According to ωB97M-V/SMD//B3LYP-D4 with no outer waters, [Mn(NH₃)₂(OH)(H₂O)₂]⁺ in aqueous solution (trigonal bipyramidal, sextet) has a HOMO energy of -9.051 eV, a LUMO energy (may be a diffuse state) of 0.545 eV, a continuum solvation energy of -346.6 kJ/mol and a dipole moment (about the center of mass) of 11.77 D.
At the ωB97M-V/SMD//B3LYP-D4 with no outer waters level, Al(C₆H₄O₂)₂(H₂O)₂⁻ (aq) (octahedral, singlet, ligand bound by 4 phenolic O; ligand, in any protonation state: catecholate) shows a HOMO energy of -7.290 eV, a LUMO energy (may be a diffuse state) of 0.642 eV, a continuum solvation energy of -291.7 kJ/mol and a dipole moment (about the center of mass) of 2.34 D.
According to ωB97M-V/SMD//B3LYP-D4 with no outer waters, [Bi(HO₂)(OH)(H₂O)₃]⁺ in aqueous solution (roughly square pyramidal, singlet, ligand bound by 1 O, protonated at O; ligand, in any protonation state: peroxide) has a HOMO energy of -9.783 eV, a LUMO energy (may be a diffuse state) of 0.593 eV, a continuum solvation energy of -373.7 kJ/mol and a dipole moment (about the center of mass) of 9.42 D.
According to ωB97M-V/SMD//B3LYP-D4 with no outer waters, aqueous NCS⁻ (singlet; ligand, in any protonation state: thiocyanate) has a HOMO energy of -8.146 eV, a LUMO energy (may be a diffuse state) of 1.090 eV, a continuum solvation energy of -224.2 kJ/mol and a dipole moment (about the center of mass) of 2.58 D.
At the ωB97M-V/SMD//B3LYP-D4 with no outer waters level, aqueous [Cu(C6H6O7)(H2O)3] (octahedral, doublet, ligand bound by 1 alcohol OH and 2 carboxyl O, protonated at carboxyl O and coordinated alcohol O; ligand, in any protonation state: citrate) shows a HOMO energy of -9.800 eV, a LUMO energy (may be a diffuse state) of -0.448 eV, a continuum solvation energy of -249.8 kJ/mol and a dipole moment of 17.80 D.
At the ωB97M-V/SMD//B3LYP-D4 with no outer waters level, [In(C₂H₆O₂)(H₂O)₅]³⁺ in aqueous solution (octahedral, singlet, ligand bound by 1 alcohol OH, protonated at alcohol O and coordinated alcohol O; ligand, in any protonation state: ethylene glycol) shows a HOMO energy of -11.266 eV, a LUMO energy (may be a diffuse state) of -0.164 eV, a continuum solvation energy of -1829.7 kJ/mol and a dipole moment (about the center of mass) of 0.76 D.
At the ωB97M-V/SMD//B3LYP-D4 with no outer waters level, the aqueous [WF₅(OH)] complex (singlet state, octahedral geometry) shows a HOMO energy of -13.652 eV, a LUMO energy (may be a diffuse state) of -1.690 eV, a continuum solvation energy of -39.3 kJ/mol and a dipole moment of 6.94 D.
At the ωB97M-V/SMD//B3LYP-D4 with no outer waters level, the [Cr(NH₃)₂(OH)(H₂O)₃]²⁺ complex in water (octahedral, spin multiplicity 4) shows a HOMO energy of -10.141 eV, a LUMO energy (may be a diffuse state) of 0.406 eV, a continuum solvation energy of -926.6 kJ/mol and a dipole moment (about the center of mass) of 6.84 D.
According to ωB97M-V/SMD//B3LYP-D4 with no outer waters, ZnF₃(H₂O)₂⁻ (aq) (trigonal-bipyramidal geometry, singlet state) has a HOMO energy of -11.111 eV, a LUMO energy (may be a diffuse state) of 0.803 eV, a continuum solvation energy of -347.0 kJ/mol and a dipole moment (about the center of mass) of 3.31 D.
At the ωB97M-V/SMD//B3LYP-D4 with no outer waters level, aqueous C10H14N2O8²⁻ (singlet, protonated at amine N ×2; ligand, in any protonation state: ethylenediaminetetraacetate) shows a HOMO energy of -9.796 eV, a LUMO energy (may be a diffuse state) of 0.983 eV, a continuum solvation energy of -875.7 kJ/mol and a dipole moment (about the center of mass) of 23.56 D.
According to ωB97M-V/SMD//B3LYP-D4 with no outer waters, [Cr(HPO₄)(H₂O)₅]⁺ in aqueous solution (octahedral, quartet, ligand bound by 1 phosphoryl O, protonated at phosphoryl O; ligand, in any protonation state: phosphate) has a HOMO energy of -10.070 eV, a LUMO energy (may be a diffuse state) of 0.087 eV, a continuum solvation energy of -531.4 kJ/mol and a dipole moment (about the center of mass) of 26.40 D.
At the ωB97M-V/SMD//B3LYP-D4 with no outer waters level, [CoCl₅(OH)]³⁻(aq) (singlet state, octahedral geometry) (remark: a closed shell was kept, though an open one is lower) shows a HOMO energy of -8.431 eV, a LUMO energy (may be a diffuse state) of 0.045 eV, a continuum solvation energy of -1573.4 kJ/mol and a dipole moment (about the center of mass) of 1.81 D.
According to ωB97M-V/SMD//B3LYP-D4 with no outer waters, [CoCl(OH)(H₂O)₄]⁺ in aqueous solution (singlet state, octahedral geometry) (remark: a closed shell was kept, though an open one is lower; a species may have a lower form) has a HOMO energy of -10.494 eV, a LUMO energy (may be a diffuse state) of -0.756 eV, a continuum solvation energy of -337.1 kJ/mol and a dipole moment (about the center of mass) of 6.47 D.
At the ωB97M-V/SMD//B3LYP-D4 with no outer waters level, the [Co(C₃H₄N₂)₂(H₂O)₄]²⁺ complex in water (octahedral, quartet, ligand bound by 2 ring N, protonated at ring N ×2; ligand, in any protonation state: pyrazole) shows a HOMO energy of -9.665 eV, a LUMO energy (may be a diffuse state) of 0.416 eV, a continuum solvation energy of -788.2 kJ/mol and a dipole moment (about the center of mass) of 13.63 D.
According to ωB97M-V/SMD//B3LYP-D4 with no outer waters, the aqueous [MoF₆(H₂O)] complex (capped trigonal prismatic, singlet) has a HOMO energy of -13.177 eV, a LUMO energy (may be a diffuse state) of -2.815 eV, a continuum solvation energy of -49.9 kJ/mol and a dipole moment of 6.26 D.
According to ωB97M-V/SMD//B3LYP-D4 with no outer waters, RuF₃(OH)(H₂O)₂⁻ (aq) (geometry: octahedral, multiplicity: 2) has a HOMO energy of -8.248 eV, a LUMO energy (may be a diffuse state) of 0.661 eV, a continuum solvation energy of -378.9 kJ/mol and a dipole moment (about the center of mass) of 2.72 D.
At the ωB97M-V/SMD//B3LYP-D4 with no outer waters level, aqueous [CuF4]²⁻ (square planar, doublet) shows a HOMO energy of -9.778 eV, a LUMO energy (may be a diffuse state) of 0.827 eV, a continuum solvation energy of -915.5 kJ/mol and a dipole moment (about the center of mass) of 0.02 D.
At the ωB97M-V/SMD//B3LYP-D4 with no outer waters level, C₅H₁₀NO₄(1+) (solvent: water) (singlet, protonated at amine N and carboxyl O ×2; ligand, in any protonation state: L-glutamate) shows a HOMO energy of -11.085 eV, a LUMO energy (may be a diffuse state) of 0.789 eV, a continuum solvation energy of -295.7 kJ/mol and a dipole moment (about the center of mass) of 6.25 D.
At the ωB97M-V/SMD//B3LYP-D4 with no outer waters level, aqueous [Fe(CN)6]⁴⁻ (octahedral, singlet, ligand bound by 6 C; ligand, in any protonation state: cyanide) shows a HOMO energy of -7.796 eV, a LUMO energy (may be a diffuse state) of 1.385 eV, a continuum solvation energy of -2577.2 kJ/mol and a dipole moment (about the center of mass) of 0.00 D.
At the ωB97M-V/SMD//B3LYP-D4 with no outer waters level, the aqueous [NbO(H₂PO₄)(OH)₂(H₂O)₂] complex (distorted octahedral, singlet, ligand bound by 1 phosphoryl O, protonated at phosphoryl O ×2; ligand, in any protonation state: phosphate) shows a HOMO energy of -11.018 eV, a LUMO energy (may be a diffuse state) of 0.534 eV, a continuum solvation energy of -220.0 kJ/mol and a dipole moment of 17.43 D.
According to ωB97M-V/SMD//B3LYP-D4 with no outer waters, aqueous [Mn(C2H4O7P2)(H2O)4]²⁻ (octahedral, sextet, ligand bound by 2 phosphoryl O, protonated at alcohol O; ligand, in any protonation state: 1-hydroxyethane-1,1-diphosphonate) has a HOMO energy of -8.414 eV, a LUMO energy (may be a diffuse state) of 0.648 eV, a continuum solvation energy of -1075.9 kJ/mol and a dipole moment (about the center of mass) of 29.37 D.
At the ωB97M-V/SMD//B3LYP-D4 with no outer waters level, [CrF(OH)(H₂O)₄]⁺ in aqueous solution (octahedral, spin multiplicity 4) shows a HOMO energy of -10.044 eV, a LUMO energy (may be a diffuse state) of 0.424 eV, a continuum solvation energy of -448.1 kJ/mol and a dipole moment (about the center of mass) of 16.21 D.
At the ωB97M-V/SMD//B3LYP-D4 with no outer waters level, RuO₃(OH)(H₂O)⁻ (aq) (trigonal bipyramidal, triplet) shows a HOMO energy of -9.018 eV, a LUMO energy (may be a diffuse state) of -0.591 eV, a continuum solvation energy of -328.4 kJ/mol and a dipole moment (about the center of mass) of 7.52 D.
At the ωB97M-V/SMD//B3LYP-D4 with no outer waters level, the MoO₂F₃(OH)²⁻ ion in water solution (six-coordinate, distorted octahedral, singlet spin state) shows a HOMO energy of -10.272 eV, a LUMO energy (may be a diffuse state) of 0.386 eV, a continuum solvation energy of -877.3 kJ/mol and a dipole moment (about the center of mass) of 2.60 D.
According to ωB97M-V/SMD//B3LYP-D4 with no outer waters, aqueous C3H4N2 (singlet, protonated at ring N; ligand, in any protonation state: pyrazole) has a HOMO energy of -9.419 eV, a LUMO energy (may be a diffuse state) of 1.356 eV, a continuum solvation energy of -28.4 kJ/mol and a dipole moment of 3.29 D.
At the ωB97M-V/SMD//B3LYP-D4 with no outer waters level, aqueous [Ni(C6H6NO6)(H2O)2]⁻ (octahedral, triplet, ligand bound by 1 amine N and 3 carboxyl O; ligand, in any protonation state: nitrilotriacetate) shows a HOMO energy of -9.097 eV, a LUMO energy (may be a diffuse state) of 0.709 eV, a continuum solvation energy of -390.0 kJ/mol and a dipole moment (about the center of mass) of 13.53 D.
According to ωB97M-V/SMD//B3LYP-D4 with no outer waters, VOF₄(H₂O)⁻ (aq) (six-coordinate, distorted octahedral, singlet spin state) has a HOMO energy of -11.733 eV, a LUMO energy (may be a diffuse state) of -0.947 eV, a continuum solvation energy of -257.7 kJ/mol and a dipole moment (about the center of mass) of 4.50 D.
According to ωB97M-V/SMD//B3LYP-D4 with no outer waters, TeOF₂(OH)₃⁻ (aq) (singlet state, octahedral geometry) has a HOMO energy of -10.774 eV, a LUMO energy (may be a diffuse state) of -0.360 eV, a continuum solvation energy of -297.3 kJ/mol and a dipole moment (about the center of mass) of 9.20 D.
According to ωB97M-V/SMD//B3LYP-D4 with no outer waters, aqueous [Ga(H2PO4)2(H2O)4]⁺ (octahedral, singlet, ligand bound by 2 phosphoryl O, protonated at phosphoryl O ×4; ligand, in any protonation state: phosphate) has a HOMO energy of -11.107 eV, a LUMO energy (may be a diffuse state) of 0.317 eV, a continuum solvation energy of -448.8 kJ/mol and a dipole moment (about the center of mass) of 22.71 D.
At the ωB97M-V/SMD//B3LYP-D4 with no outer waters level, [Ce(C₂H₅NO₂)(OH)(H₂O)₅]³⁺ in aqueous solution (distorted dodecahedral, singlet, ligand bound by 2 carboxyl O, protonated at amine N; ligand, in any protonation state: glycinate) shows a HOMO energy of -11.445 eV, a LUMO energy (may be a diffuse state) of -2.126 eV, a continuum solvation energy of -1715.1 kJ/mol and a dipole moment (about the center of mass) of 15.08 D.
At the ωB97M-V/SMD//B3LYP-D4 with no outer waters level, aqueous [MoOF(OH)2(H2O)2] (distorted octahedral, doublet) shows a HOMO energy of -8.904 eV, a LUMO energy (may be a diffuse state) of 0.160 eV, a continuum solvation energy of -158.9 kJ/mol and a dipole moment of 11.26 D.
According to ωB97M-V/SMD//B3LYP-D4 with no outer waters, the aqueous [Zr(CH₃O₃S)(OH)₃(H₂O)₂] complex (distorted octahedral, singlet, ligand bound by 1 sulfuryl O; ligand, in any protonation state: methanesulfonate) has a HOMO energy of -10.761 eV, a LUMO energy (may be a diffuse state) of 0.585 eV, a continuum solvation energy of -138.2 kJ/mol and a dipole moment of 4.85 D.